Computed values

When CsHSe in Pm is calculated with HSE06+BSE, the Eb^exc of the direct-exciton ground state is 0.661 eV, the lowest bright exciton energy is 2.877 eV and the BSE refractive index at 589 nm is 2.105. We ran r2SCAN+SOC on Ag4Zn2InGa in Cmmm and found that its mean atomic volume is 17.0 Å^3/atom. We ran r2SCAN on ordered Hg0.5Zn0.5S0.5Te0.5 in I2_12_12_1 (-0.75% uniaxial strain along [001]) and found that its calculated direct gap Eg,dir is 0.702 eV. When AuPtRuV in Pmmm is calculated with r2SCAN (remark: doubtful: the cell and its end members may not have kept one structure), the mixing enthalpy with respect to P4/mmm VRuPt2 and P4/mmm VRuAu2 is 46.28 meV per atom. We ran PBEsol on LaAcCs2SeS3 in Pm (remark: without LO-TO splitting) and found that its highest phonon wavenumber at q = 0 (without LO–TO splitting) is 232 cm⁻¹. We ran r2SCAN+rVV10 on ordered Cd0.2Zn0.8S0.2Se0.8 in I-4m2 and found that its calculated direct gap Eg,dir is 1.674 eV. When Sc3GeSe2 in Immm (-3% uniaxial strain along [100]) is calculated with PBEsol, the mean atomic volume is 19.6 Å^3/atom. We ran HSE06 on GaSbSSe3 in P1 and found that its E_form is -0.34 eV/atom. When InNdO in P4/nmm is calculated with PBEsol, the largest atomic spin magnetic moment is 2.963 μB, the average DOS within approximately ±0.4 eV of the Fermi level is 2.143 states/eV per atom and the spin polarization near the Fermi level is 81.85 %. We ran PBEsol+D3(BJ) on LiCuP2 in C2/m (on the lattice of LiAuP2) (remark: doubtful: the gap is so narrow that the bands may be crossed or inverted) and found that its calculated band gap is 0.08 eV. We ran LDA on Ti3ScSb2P2 in P3m1 and found that its average DOS within approximately ±0.2 eV of the Fermi level is 0.632 states/eV per atom. We ran r2SCAN on ScMo5 in C2/m (at 6 GPa) (remark: without LO-TO splitting) and found that its highest phonon wavenumber at q = 0 (without LO–TO splitting) is 305 cm⁻¹.